{"compound": "Pt3Sb", "space_group": "I4/mmm", "system": "(001) surface, ending in half a plane of Sb over Pt and, on the other side, ending in half a plane of Sb over 2 Pt", "method": "r²SCAN", "average surface energy [J m⁻²]": 1.08, "average tensile surface stress (τ11 + τ22)/2 [N/m]": 1.6}
{"compound": "PtSi3P2", "space_group": "P1, #1", "system": "(20-3) facet, terminated by 0.5 Si (out of PtSi2P), with SiP beneath and, on the other side, terminated by PtSi1.5P (out of PtSi2P), with SiP beneath", "method": "r²SCAN", "average surface energy [J m⁻²]": 1.57, "average tensile surface stress (τ11 + τ22)/2 [N/m]": 0.4}
{"compound": "CuGeAsSe", "space_group": "R3m, #160", "system": "(10-11) facet, terminated by a half layer of Se, with Cu beneath and, on the other side, terminated by a half layer of Se, with Ge beneath", "method": "r²SCAN", "average surface energy [J m⁻²]": 0.71, "average tensile surface stress (τ11 + τ22)/2 [N/m]": 1.8}
{"compound": "LaY7O12", "space_group": "C2/c, #15", "system": "(001) facet, Y4O6-terminated, with O beneath and, on the other side, O-terminated, with YO, O and LaY beneath", "method": "r²SCAN", "average surface energy [J m⁻²]": 1.25, "offset of occupied surface levels above the VB edge [eV]": 0.28, "energy separation of unfilled surface states below the conduction-band bottom [eV]": 0.78, "average tensile surface stress (τ11 + τ22)/2 [N/m]": 0.3}
{"compound": "NdCr4Al8", "space_group": "I4/mmm, #139", "system": "(110) facet, terminated by 2 Cr, with 2 Al beneath and, on the other side, terminated by 2 Al, with 2 Al and NdCr2 beneath", "method": "r²SCAN", "average surface energy [J m⁻²]": 1.74, "average tensile surface stress (τ11 + τ22)/2 [N/m]": 1.1}
{"compound": "Tb4FeGa12", "space_group": "Im-3m, #229", "system": "(100) facet, Tb4Ga2-terminated, with Ga beneath and, on the other side, Ga-terminated, with FeGa8 beneath", "method": "r²SCAN", "average surface energy [J m⁻²]": 1.33, "average tensile surface stress (τ11 + τ22)/2 [N/m]": 1.0}
{"compound": "Zr3Cu4Si2", "space_group": "P-62m, #189", "system": "(10-10) facet, ZrCu2-terminated, with Cu beneath and, on the other side, Cu-terminated, with Si beneath", "method": "r²SCAN", "average surface energy [J m⁻²]": 2.16, "average tensile surface stress (τ11 + τ22)/2 [N/m]": 1.2}
{"compound": "Ti4Ir2O", "space_group": "Fd-3m", "system": "(111) surface, ending in TiO3 over 3 Ti and, on the other side, ending in 3 Ti over 3 Ir", "method": "r²SCAN", "average surface energy [J m⁻²]": 2.25, "average tensile surface stress (τ11 + τ22)/2 [N/m]": 1.8}